Computed values

ScMgCuGa (F-43m) by DFT-r2SCAN -> elastic constant (C11) 114 GPa, elastic constant (C12) 65.7 GPa, elastic constant (C44) 71.5 GPa
CsCdAlF6 (Imma) by DFT-r2SCAN -> mean electron mass 0.61 electron masses
ScMg₂Ag (I4/mmm) by DFT-r2SCAN -> unscreened plasma energy of free electrons 4.03 eV, least unscreened plasma energy over polarisations 3.41 eV, lowest plasmon 11.32 eV, plasmonic quality −ε1/ε2 at 633 nm 0.52, sunlight absorbed by an opaque piece 36 %, daylight through a 10 nm film 32 %
MnCoZn (P3m1) by DFT-r2SCAN -> wavelength (dip in reflectance) 520 nm, reflectance (dip in reflectance) 49 %
thortveitite-type Mn₂P₂O₇ by DFT-HSE06 -> sizes of the largest moments within atomic spheres (Mn) 4.27 μB
CmPN₃ (P2₁) by DFT-r2SCAN -> net moment 6 μB per formula unit, magnetisation 1.06 T, spin polarisation at Fermi level 100 %
Mg₁₄AlBi (Amm2) by DFT-r2SCAN -> colour CIELAB (L*) 95, colour CIELAB (a*) 0.00, colour CIELAB (b*) 0.00, colour CIELAB (C*) 0.00
Ba₂PuZrO₆ (Fm-3m) by r2SCAN+U -> mean Bader charge (Ba) 1.59 e, mean Bader charge (Pu) 2.40 e, mean Bader charge (Zr) 2.64 e, mean Bader charge (O) -1.37 e
Y₈GeSb₄Se₃ (R-3m) by r2SCAN+rVV10 -> nearest neighbours (Y–Ge) 2.90 Å, nearest neighbours (Y–Se) 2.97 Å, nearest neighbours (Y–Sb) 3.02 Å
V2CoB2 (P4/mbm) by DFT-r2SCAN -> unscreened plasma energy of free electrons 3.36 eV, least unscreened plasma energy over polarisations 3.18 eV, lowest plasmon 22.93 eV, sunlight absorbed by an opaque piece 44 %, daylight through a 10 nm film 19 %, width of hyperbolic range 0.00 eV
Rb₂VBr₂Cl₄ (I4/mmm) by r2SCAN+U+rVV10 -> effective density of valence states at 300 K 7.4e+19 per cm³, distance to the next valence band of its spin 0.01 eV, distance to the valence top of the other spin 0.08 eV
Cu2FeAl (P4/mmm) by DFT-r2SCAN -> volume 12.1 Å³ per atom
Au₄ZnAl (C2/c) by DFT-r2SCAN -> permittivity at 633 nm (ε1) -18, permittivity at 633 nm (ε2) 21
Ra₂PuS₆ (P4₂/nmc) by r2SCAN+rVV10 -> electron mass (in the ab plane) 30 m_e
SiTe (C2) by r2SCAN+rVV10 -> electron mass (along b) 0.20 m_e, electron mass (at 9° from a) 0.43 m_e, electron mass (at 9° from the normal to the ab plane) 1.6 m_e
AgPuTe2 (P-421m) by r2SCAN+rVV10 -> effective density of valence states at 300 K 5.9e+19 per cm³, distance to the next valence band of its spin 0.00 eV, distance to the valence top of the other spin 0.14 eV
B19 AuCd (Pmma) by DFT-r2SCAN -> mean interband ε2 from 800 to 2500 nm 20
Cs₂BiPuO₆ (Fm-3m) by r2SCAN+U -> field gradient Vzz (Cs) -0.019 ×10²¹ V/m², field gradient's asymmetry (Cs) 0.00, quadrupole coupling size (Cs) 0.0016 MHz, highest NQR line (Cs) 0.0003 MHz, field gradient Vzz (O) 8.58 ×10²¹ V/m², field gradient's asymmetry (O) 0.00
AuCr3O8 (C2/m) by r2SCAN+U -> energy of formation -1.55 eV per atom
MnIrPd₆ (Fm-3m) by DFT-r2SCAN -> colour CIELAB (L*) 84, colour CIELAB (a*) 2, colour CIELAB (b*) 6, colour CIELAB (C*) 6
TbAuGe (P63mc) by DFT-r2SCAN -> electrons per atom (filled shells, Ge 4p) 3.2, band centre from the Fermi level (filled shells, Ge 4p) -3.60 eV
KNbSiO₅ (C2/c) by r2SCAN shifted to the HSE06 gap -> refractive index at long wavelengths 1.94, electronic permittivity 3.77, refractive index at 589 nm 2.00, birefringence at long wavelengths 0.146, birefringence at 589 nm 0.164, Abbe number 23
IrNb₃S₆ (P6₃22) by DFT-r2SCAN -> interband ε2 (0.5 eV) 17, interband ε2 (0.75 eV) 9.7, interband ε2 (1 eV) 12, interband ε2 (1.25 eV) 16, interband ε2 (1.5 eV) 14, interband ε2 (2 eV) 14
KCuGaF₆ (Pnma) by r2SCAN+U -> largest spin moment within a sphere 0.81 μB, best other order less best altermagnet 0.0 meV per magnetic atom
DyZrSb (I4/mmm) by r2SCAN+rVV10 -> shear modulus 46.9 GPa, Young's modulus 119 GPa, Poisson ratio 0.26, density 8.34 g/cm³, hydrostatic bulk modulus 83.8 GPa, universal anisotropy index 0.63
Y4ZnAl (P4/mmm) by DFT-r2SCAN -> volume 26.7 Å³ per atom
Ba2MgH6 (P-3m1) by DFT-HSE06 -> calculated least direct gap 3.97 eV, calculated band gap with spin-orbit coupling 3.89 eV
Rb₂Li₅B₇O₁₄ (Ama2) by DFT-r2SCAN -> mean Bader charge (Rb) 0.88 e, mean Bader charge (Li) 0.90 e, mean Bader charge (B) 2.42 e, mean Bader charge (O) -1.66 e
K3LiPa2Se6 (C2/m) by r2SCAN+rVV10 -> electron density of states mass 15 m_e, effective density of conduction states at 300 K 1.5e+21 per cm³, distance to the next conduction band of its spin 0.00 eV, hole density of states mass 30 m_e, effective density of valence states at 300 K 4.1e+21 per cm³, distance to the next valence band of its spin 1.89 eV
Ba₂AgZn₄Al₃ (P-4m2) by DFT-r2SCAN -> unscreened plasma energy of free electrons 4.22 eV, least unscreened plasma energy over polarisations 3.42 eV, lowest plasmon 10.84 eV, plasmonic quality −ε1/ε2 at 633 nm 0.27, sunlight absorbed by an opaque piece 37 %, daylight through a 10 nm film 27 %
FeIn₂Te₃Se (P1) by r2SCAN+rVV10 -> energy above hull 51 meV/atom, cohesive energy 3.28 eV/atom, density 5.57 g/cm³, formation energy with spin-orbit coupling -0.354 eV/atom
Li₃Al(BO₃)₂ (P-1) by DFT-r2SCAN -> distance to the next valence band 0.06 eV